Computed values

We ran PBEsol at r2SCAN's lattice on a N-on-O substitution next to a Si-on-Y substitution in cubic O₃Y₂ (space group Ia3̄) (C1-symmetric defect with net charge +1) and found that its mean distance from Si to 3 O neighbours (for the defect's Si) is 1.708 Å and its bond length N-Si (at the defect) is 1.782 Å.
When the second intermediate in the aqueous cleavage of the Si-N bond of Si(NH2)(OH)2-N(SiH3)2 (a cluster model of silicon nitride) by HF2⁻ with NH4⁺ (3 further explicit waters, etchant at 1 mol/L, its parts already together, associative path; at this point: adduct) is calculated with B3LYP-D4/C-PCM, the Si-N distance (bond to the leaving group) is 1.841 Å.
When the SiH₃-elimination step cyclo[C(CH₃)(SiH₃)CHCHCHCH]* → (MeCp)* + SiH₃* on an Si-terminated ZrSi₂(021) slab (cell axes ordered c < a < b) is calculated with rev-vdW-DF2, the C-Si distance in the transition state (breaking bond) is 2.41 Å, the magnitude of the transition state's imaginary frequency (rigid slab) is 248 cm-1, the net Bader charge on the adsorbate in the transition state is -1.47 e and the zero-point correction to the forward barrier is -0.06 eV.
When an O atom (bonded to 1 In and 2 Ga at 1.85 to 2.11 Å) in amorphous In-Ga-O with In:Ga = 1:5 (undefected host, quenched structure no. 5) is calculated with HSE06 on r2SCAN geometries (remark: such values missed their lab check; a learned potential made the glass), the quadrupole coupling C_Q of ¹⁷O is 5.03 MHz.
We ran rev-vdW-DF2 on outward diffusion of O at the Ru(10-10) surface (1.4 O atoms/nm², from its most stable site 2.15 to 4.3 Å deep to that up to 2.15 Å deep) (remark: not checked against measurements; not the effective barrier, as the route passes a lower minimum that would trap the atom) and found that its energy of the saddle point relative to the starting site (without zero-point energy) is 1.45 eV.
When a Cl-on-O substitution next to a Nb-on-Zr substitution in monoclinic O₂Zr (charge +1, spin 1/2, on the O site with 3 Zr at a mean 2.09 Å, about C1 symmetry, nucleus: Zr with 7 O at 2.04 to 2.26 Å, 3.35 Å from the atom with the most spin) is calculated with r2SCAN on HSE06 geometries (remark: hardly checked against measurements for such a metal; the isotropic part is numerically unsure by about 3 MHz; the isotropic part lacks core polarization; in a test radical the isotropic part was over 25% off the all-electron value), the isotropic ⁹¹Zr hyperfine coupling a is -10.4 MHz.
When a C atom (in C7H5CoO2; bonded to H, 2 C and Co; one of 5 alike) of reacted CoCp(CO)2 (turned into C7H7CoNO2 (with NH2 from the slab, on Hf)) on HfO₂(001) (monoclinic, aminated, 3.8 bridging NH₂ + 3.8 bridging OH per nm²) (surface coverage 0.95 nm⁻²) is calculated with r2SCAN on r2SCAN+rVV10 geometries (remark: the surface is metastable, as it has a lower form; other products may be lower; less sure, as electrons probably drifted into a level that the hole pulls down), the Bader charge of C (with the core hole, counting its charge) is -1.23 e and the adsorbate's gain of Bader electrons with the core hole (which overstates the charge transfer) is 0.15.
When a Zn atom (bonded to 4 O; 3.85 Å from the defect) at an O vacancy (charge 0; the missing O was bonded to 3 In; nearest metals In at 1.7 Å, In at 2.1 Å, In at 3.4 Å, In at 3.6 Å and In at 3.8 Å) in amorphous In-Zn-O with In:Zn = 2:1 is calculated with DFT (r2SCAN) (remark: not checked against measurements; a learned potential made the glass; it may ionize in a larger cell; with the core hole its sign may differ), the initial-state Zn 1s binding-energy shift (relative to its element's mean in the defect-free film) is -0.06 eV and the initial-state Zn 1s binding-energy shift (relative to the same atom without the defect) is -0.05 eV.
We ran LAK on r2SCAN geometries on an H atom (neighbours Ga at 1.58 Å (which has 3 O), Zn at 1.76 Å (3 O); nearest O at 2.44 and 2.60 Å) at an O vacancy holding one H (charge 0; as H on metal; the missing O was bonded to 2 Ga and 1 Zn; nearest metals Ga at 1.8 Å, Ga at 1.8 Å, Zn at 1.9 Å, Zn at 3.3 Å and Zn at 3.4 Å) in amorphous Ga-Zn oxide (Ga:Zn = 1:5) (remark: a learned potential made the glass; it may ionize in a larger cell; this form is never the stable one in HSE06) and found that its net s spin on the atom (in its PAW sphere) is 0.027 electrons.
When a Zn atom (bonded to 3 O at 1.97 to 2.19 Å and 1 Ga at 2.39 Å; 1.9 Å from the defect's centre; 0.2 Å into the amorphous InGa3Zn2O8 from the interface) at an O vacancy (charge 0; 0.2 Å into the amorphous InGa3Zn2O8 from the interface) in a stack of all-amorphous Al₂O₃-on-InGa₃Zn₂O₈ stack is calculated with HSE06 ΔSCF (remark: atoms' shifts narrowly missed their lab check; one small model of the interface), the core-level Zn 2p binding-energy shift (relative to the same atom without the defect) is -0.21 eV.
We ran r2SCAN+rVV10//rev-vdW-DF2 on the bond-breaking step that turns adsorbed CH₃CCC(CH₃)O into adsorbed CH₃CCCCH₃ plus oxygen adatom on Co/Si-terminated CoSi₂(110) (remark: not checked against measurements) and found that its reaction energy (each species adsorbed separately) is -0.84 eV.
When the aqueous cleavage of the Si-C bond of SiH-CH2 at a corner of the cage Si4(CH2)6, whose other corners bear H (a cluster model of SiC) by F⁻ (3 further explicit waters, etchant at 1 mol/L, associative path) is calculated with r2SCAN-D4/SMD//B3LYP-D4 (remark: this method missed its lab check), the Gibbs energy of the reactant complex relative to the separated reactants (25 °C) is 33.5 kJ/mol, the Gibbs energy of the first transition state relative to the separated reactants (Si-F forms, 25 °C) is 130.7 kJ/mol, the Gibbs energy of the intermediate relative to the separated reactants (adduct, 25 °C) is 119.6 kJ/mol and the Gibbs energy of the product complex relative to the separated reactants (25 °C) is 13.8 kJ/mol.
When the recoil ejection of SiCl from the surface of H-terminated Si₀.₅Ge₀.₅(100)-(2×1), one H per dimer atom, with Cl replacing H at 1.6 nm⁻² (SiCl with 3 Si-Ge bonds to the surface given 8.05 eV of translational energy straight out along the normal, its Si starting 1.94 Å under the highest atom, single run in a 1.22 nm² cell at 0 K) is calculated with r2SCAN molecular dynamics, the gain in potential energy (at 10.32 fs) is 0.87 eV, the gain in potential energy (at 23.74 fs) is 2.80 eV, the gain in potential energy (at 36.57 fs) is 4.24 eV, the gain in potential energy (at 54.17 fs) is 5.18 eV, the gain in potential energy (at 73.97 fs) is 5.50 eV and the gain in potential energy (at 98.17 fs) is 5.83 eV.
When an antiparallel bilayer of H-WTe2 in AbA BaB stacking (site order: bottom to top, uppercase = anion) is calculated with rev-vdW-DF2 with spin-orbit coupling (remark: not checked against measurements), the computed band gap is 0.80 eV.
We ran ωB97M-V//ωB97X-D3(BJ) on gaseous Co(CO)(NO)(NMe3) (name: carbonyl(nitrosyl)(trimethylamine)cobalt) (remark: spin-contaminated) and found that its Co 3d share of the extra electron's orbital in the relaxed anion is 94 % and its root-mean-square radius of the extra electron's orbital in the relaxed anion is 0.9 Å.
When a free-standing 0.65 nm thick (11-20) film of MoP (space group P-6m2) (4 atomic layers, with 5.6 H atoms/nm² adsorbed in an ordered layer on the top face, 300 K, current along [0001]) is calculated with PBEsol on rescaled r2SCAN geometries (remark: not checked against measurements; functionals differ widely on its moments), the ballistic conductance per width (Fermi level shifted by -0.2 eV) is 5.61 G₀/nm, the ballistic conductance per width (Fermi level shifted by -0.1 eV) is 5.97 G₀/nm, the ballistic conductance per width (Fermi level shifted by +0.1 eV) is 4.65 G₀/nm and the ballistic conductance per width (Fermi level shifted by +0.2 eV) is 5.79 G₀/nm.
When Pt on a lattice site next to S on a lattice site in diamond cubic Si (space group Fd3̄m) (charge -1, spin 1/2, about Cs symmetry, nucleus: Si with 1 Pt at 2.35 Å and 3 Si at 2.35 to 2.37 Å, 2.35 Å from the atom with the most spin, mean of 2 alike) is calculated with DD-PBE0 on HSE06 geometries (remark: this charge is never the stable one), the net spin on the atom (in its Voronoi cell) is 0.132 electrons.
We ran DFT (r2SCAN) on an O atom (bonded to 1 In, 1 Ga and 1 Zn; 3.01 Å from the defect) at an O vacancy holding one H (charge +1; as H on metal; the missing O was bonded to 1 Ga and 2 Zn; nearest metals Ga at 1.8 Å, Zn at 1.9 Å, Zn at 2.1 Å, Zn at 2.9 Å and Ga at 3.3 Å) in amorphous InGaZnO_x (In/Ga/Zn molar ratio 2/1/3) (remark: not checked against measurements; a learned potential made the glass; without the cell's charged background, about 0.2 eV higher per unit of positive charge; with the core hole its sign may differ) and found that its initial-state O 1s binding-energy shift (relative to its element's mean in the defect-free film) is -0.24 eV and its initial-state O 1s binding-energy shift (relative to the same atom without the defect) is -0.02 eV.
We ran B3LYP-D4/C-PCM on the third transition state in the aqueous cleavage of the Si-N bond of Si(NH2)F2-NHSiH3 (a cluster model of silicon nitride) by HF with H3PO4 (3 further explicit waters, etchant at 1 mol/L, its parts already together, associative path; at this point: 2 H transfers) and found that its Si-N distance (bond to the leaving group) is 1.848 Å and its magnitude of the imaginary frequency is 893 cm-1.
We ran r2SCAN ΔSCF on an O atom (neighbours Ga at 1.81 Å (which has 4 O), In at 2.14 Å (6 O), In at 2.21 Å (5 O); 3.12 Å from the defect) at an O vacancy (charge 0; the missing O was bonded to 1 In, 1 Ga and 2 Zn; nearest metals Ga at 1.7 Å, Zn at 2.0 Å, In at 2.4 Å, Zn at 2.5 Å and Ga at 3.2 Å) in amorphous InGaZnO_x (In/Ga/Zn molar ratio 3/2/1) (remark: not checked against measurements; a learned potential made the glass) and found that its core-level O 1s binding-energy shift (relative to its element's mean in the defect-free film) is -0.20 eV.
When the reaction O-SnI3* + H2O → O-SnI2(OH)* + HI (co-reactant's ligand exchange; following O-H* + SnI4 → O-SnI3* + HI; the grafted Sn is bonded to one O and one OH of the surface) on hydroxylated bixbyite In2O3(111), with 3.4 bridging OH per nm² (1.78 nm² cell) is calculated with transition-state theory on HSE06-D3(BJ)//r2SCAN+rVV10 (remark: r2SCAN+rVV10 missed its lab check on barriers; a higher saddle may lie on the way; a lower path may exist; the barrier may be largely the molecule's release from another site; the products lie above the transition state), the log10 of the rate constant of crossing the barrier in s⁻¹ (from the adsorbed state, 400 °C) is 2.2.
We ran HSE06 on r2SCAN geometries on an In atom (neighbours O at 2.04, 2.09, 2.14, 2.23 and 2.26 Å; nearest metal Zn at 3.03 Å; 3.67 Å from the defect) at an O vacancy with one H 2.4 Å away (charge 0; as H on metal; the missing O was bonded to 2 In and 1 Zn; the metals nearest to the vacant site are In at 1.8 Å, Zn at 1.8 Å, In at 2.4 Å, In at 3.1 Å and Zn at 3.7 Å) in amorphous In-Zn-O with In:Zn = 1:2 (remark: a learned potential made the glass; this form is never the stable one in HSE06) and found that its net s spin on the atom (in its PAW sphere) is 0.001 electrons, its net p spin on the atom (in its PAW sphere) is 0.001 electrons and its net d spin on the atom (in its PAW sphere) is 0.000 electrons.
When Ge on a lattice site next to N on a lattice site in diamond (C) (charge 0, spin 1/2, about Cs symmetry, nucleus: Ge with 1 N at 1.73 Å and 3 C at 1.77 to 1.79 Å, part of the defect, 2.69 Å from the atom with the most spin) is calculated with hybrid DFT (HSE06), the quadrupole coupling eQVzz/h of ⁷³Ge is -52.0 MHz, the field-gradient asymmetry η is 0.04, the net spin on the atom (in its Voronoi cell) is 0.001 electrons, the net p spin on the atom (in its PAW sphere) is -0.003 electrons and the net d spin on the atom (in its PAW sphere) is 0.001 electrons.
We ran DFT (r2SCAN) on a C-on-P substitution next to H in an interstitial position in ZB InP (q = 0) and found that its Bader charge of In (mean over 3 atoms 2.4 Å from the defect's centre) is 0.90 e, its Bader charge of In (one atom 2.8 Å from the defect's centre) is 0.81 e, its Bader charge of P (mean over 3 atoms 4.0 Å from the defect's centre) is -0.82 e, its Bader charge of P (mean over 4 atoms 4.1 Å from the defect's centre) is -0.83 e and its Bader charge of P (mean over 3 atoms 4.4 Å from the defect's centre) is -0.83 e.